First-principles data

## MgTi2O5 (Cmc21)
r²SCAN results
average volume of magnesium atoms by Bader partitioning: 4.6 Å³
average volume of titanium atoms by Bader partitioning: 7.1 Å³
average volume of oxygen atoms by Bader partitioning: 14.4 Å³

## ZnInTiF6 (C2/c)
r2SCAN+U results
average volume of zinc atoms by Bader partitioning: 8.8 Å³
average volume of indium atoms by Bader partitioning: 30.8 Å³
average volume of titanium atoms by Bader partitioning: 8.3 Å³
average volume of fluorine atoms by Bader partitioning: 16.1 Å³

## Rb4Y3UTe8 (R-3m, rhombohedral)
r2SCAN+rVV10 results
average volume of rubidium atoms by Bader partitioning: 29.7 Å³
average volume of yttrium atoms by Bader partitioning: 16.8 Å³
average volume of uranium atoms by Bader partitioning: 24.4 Å³
average volume of tellurium atoms by Bader partitioning: 50.6 Å³

## NpFe4P12 (Im-3, cubic)
r²SCAN results
average volume of neptunium atoms by Bader partitioning: 17.8 Å³
average volume of iron atoms by Bader partitioning: 9.8 Å³
average volume of phosphorus atoms by Bader partitioning: 14.6 Å³

## Na2TcH9 (P-62m)
r²SCAN results
average volume of sodium atoms by Bader partitioning: 9.6 Å³
average volume of technetium atoms by Bader partitioning: 12.6 Å³
average volume of hydrogen atoms by Bader partitioning: 8.6 Å³

## Y2Pt6Si (C2/m, monoclinic)
r²SCAN results
average volume of yttrium atoms by Bader partitioning: 13.7 Å³
average volume of platinum atoms by Bader partitioning: 20.6 Å³
average volume of silicon atoms by Bader partitioning: 8.2 Å³

## FeHf5Te3 (Pnma)
r²SCAN results
average volume of iron atoms by Bader partitioning: 21.6 Å³
average volume of hafnium atoms by Bader partitioning: 17.3 Å³
average volume of tellurium atoms by Bader partitioning: 37.2 Å³

## Ni7GaB2 (I4/mmm)
r²SCAN results
average volume of nickel atoms by Bader partitioning: 10.6 Å³
average volume of gallium atoms by Bader partitioning: 10.8 Å³
average volume of boron atoms by Bader partitioning: 7.6 Å³